Computed values

Sc₃TaO₇ (space group C222₁, #20)
functional: DFT-r2SCAN
hole effective mass (harmonic mean over directions): 1.934 m_0

AgAuAl₂S₄ (space group I4̄, #82)
functional: rSCAN
remark: doubtful
hole effective mass (harmonic mean over directions): 0.938 m_0

Ca₂SrI₆ (space group P6̄2m, #189)
functional: vdW-DF2
remark: doubtful
hole effective mass (harmonic mean over directions): 0.812 m_0

Cd₂Zn₂S₃Se (space group R3m, #160)
functional: SCAN+rVV10
hole effective mass (harmonic mean over directions): 0.356 m_0

MgZn₃S₃Te (space group Amm2, #38)
functional: DFT-r2SCAN
hole effective mass (harmonic mean over directions): 0.324 m_0
maximum zone-centre phonon frequency ω_max of the modelled cell: 325.2 cm^-1

Li₂ZnBrCl₃ (space group Cm, #8)
functional: vdW-DF-cx
remark: doubtful
hole effective mass (harmonic mean over directions): 2.048 m_0

CsRb2Br3F6 (space group C2/m)
functional: DFT-HSE06
hole effective mass (harmonic mean over directions): 3.219 m_0
maximum zone-centre phonon frequency ω_max of the modelled cell: 475.5 cm^-1
enthalpy of mixing ΔH_mix from the R3̄m end members RbBrF₂ and CsBrF₂: 0.511 meV/atom

RbKTl₂Br₄ (space group P2/m, #10)
functional: DFT (LDA)
remark: doubtful
hole effective mass (harmonic mean over directions): 0.885 m_0

ordered Ge₀.₁Si₀.₉ (space group I4̄, #82)
functional: DFT-PBEsol
hole effective mass (harmonic mean over directions): 0.208 m_0
G_VRH: 60.84 GPa
Young's modulus E in the Hill approximation: 149.4 GPa
elastic stiffness constant C11: 162.7 GPa
elastic stiffness constant C12: 50.82 GPa

HfThI₈ (space group I4̄m2, #119)
functional: DFT-r2SCAN
hole effective mass (harmonic mean over directions): 0.632 m_0

LuWN₃ (space group Pm, #6)
functional: DFT-PBEsol
hole effective mass (harmonic mean over directions): 0.377 m_0
G_VRH: 53.24 GPa
Young's modulus E in the Hill approximation: 142.4 GPa
Poisson's ratio (Hill): 0.338
longitudinal acoustic velocity (polycrystalline average): 4.849 km/s

Ga₂AlB₂N₅ (space group Cm, #8)
functional: DFT-PBEsol
remark: doubtful
hole effective mass (harmonic mean over directions): 0.854 m_0

LiAgGa₂Te₄ (space group I4̄, #82)
functional: DFT (LDA)
hole effective mass (harmonic mean over directions): 0.254 m_0
enthalpy of mixing ΔH_mix from the I4̄2d end members LiGaTe₂ and AgGaTe₂: -0.937 meV/atom

Cd₂HgZn₃S₆ (space group P3m1, #156)
functional: DFT-r2SCAN
hole effective mass (harmonic mean over directions): 0.485 m_0

ZrTa3O6 (space group R-3)
functional: r2SCAN+D3(BJ)-ATM
hole effective mass (harmonic mean over directions): 2.508 m_0

Rb2Cs2Zn4AsP3 (space group Cm)
functional: HLE16
hole effective mass (harmonic mean over directions): 0.276 m_0

CaPb₄Se₂S₃ (space group C2/m, #12)
functional: DFT-PBEsol
remark: doubtful: two programs disagree under PBEsol
hole effective mass (harmonic mean over directions): 0.315 m_0

Cd₆TeSe₅ (space group P31m, #157)
functional: WC
hole effective mass (harmonic mean over directions): 0.136 m_0

CdZn₂S₃ (space group P3m1, #156)
functional: GLLB-SC
hole effective mass (harmonic mean over directions): 0.487 m_0

ordered Ga₀.₂Al₀.₈As (space group Cm, #8)
functional: DFT-PBEsol
hole effective mass (harmonic mean over directions): 0.204 m_0

LiGaSe2 (space group P-4m2)
functional: DFT-r2SCAN
remark: doubtful
hole effective mass (harmonic mean over directions): 0.523 m_0

CdHg₂ZnS₄ (space group R3m, #160)
functional: r2SCAN+rVV10
hole effective mass (harmonic mean over directions): 0.209 m_0

Ba2YTaO6 (space group C2/m)
functional: mTASK
remark: doubtful
hole effective mass (harmonic mean over directions): 3.810 m_0

Sr3CdC4N8 (space group R-3m)
functional: DFT-PBEsol
remark: doubtful
hole effective mass (harmonic mean over directions): 1.067 m_0

YHSSe (space group P2₁/m, #11)
functional: DFT-r2SCAN
remark: doubtful
hole effective mass (harmonic mean over directions): 0.540 m_0

MgAg₂SiTe₄ (space group I4̄, #82)
functional: r2SCAN+rVV10
hole effective mass (harmonic mean over directions): 0.348 m_0

Rb2LiAlF6 (space group P-3m1)
functional: DFT-r2SCAN
hole effective mass (harmonic mean over directions): 6.762 m_0

BaSr₂H₃O₃Br₃ (space group R3, #146)
functional: DFT (LDA)
hole effective mass (harmonic mean over directions): 0.974 m_0
enthalpy of mixing ΔH_mix from the P3m1 end members SrHOBr and BaHOBr: -1.573 meV/atom

LaY₃Te₄F₄ (space group P2/m, #10)
functional: DFT-r2SCAN
hole effective mass (harmonic mean over directions): 0.387 m_0
maximum zone-centre phonon frequency ω_max of the modelled cell: 401.1 cm^-1

BaCdCO₃F₂ (space group P6₃/m, #176)
functional: DFT-r2SCAN
remark: doubtful
hole effective mass (harmonic mean over directions): 2.478 m_0

AgCuCdGeSeS₃ (space group P1, #1)
functional: SOGGA
remark: doubtful: the gap is so narrow that the bands may be inverted
hole effective mass (harmonic mean over directions): 0.186 m_0

ScGa₅N₆ (space group P3m1, #156)
functional: TPSS
hole effective mass (harmonic mean over directions): 0.530 m_0